V_Al near the SiO2/Al0.25Ga0.75N interface on the polar faces of Al0.25Ga0.75N (0.6 Å into the Al0.25Ga0.75N from interface 1, the metal face, (0001), of Al0.25Ga0.75N against SiO2, at a site bonded to 3 N + 1 O) was studied in HSE06 (remark: one site in one model; a metastable level; includes a wider rearrangement of the stack; this method missed its lab check), where its transition level above valence band of Al0.25Ga0.75N (+2/+1) equals 1.68 eV, its transition level below conduction band of Al0.25Ga0.75N (+2/+1) equals 2.04 eV, its transition level above valence band of amorphous SiO2 (+2/+1) equals 2.66 eV and its transition level below conduction band of amorphous SiO2 (+2/+1) equals 4.81 eV. Within r2SCAN, a Si dangling-bond site backed by three N and substituted with As, near the interface of Si3N4 on the polar orientations of Al0.25Ga0.75N (5.1 Å into amorphous Si3N4 from interface 2 (N face, (000-1), of Al0.25Ga0.75N)) (remark: one site in one model; the same calculation in HSE06 missed its lab check) is found to have a transition level above valence band of Al0.25Ga0.75N (0/-1) of 2.30 eV. the V_O + 2H defect close to the Al2O3/Al0.25Ga0.75N(0001) interface (0.8 Å into amorphous Al2O3 from interface 1 (Ga face, (0001), of Al0.25Ga0.75N)) was studied in HSE06 (remark: one site in one model; a metastable level; the passivant doesn't stay bonded at the defect; this method missed its lab check), where its transition level above valence band of Al0.25Ga0.75N (+2/+1) equals 3.55 eV and its transition level above valence band of Al0.25Ga0.75N (+1/0) equals 1.39 eV.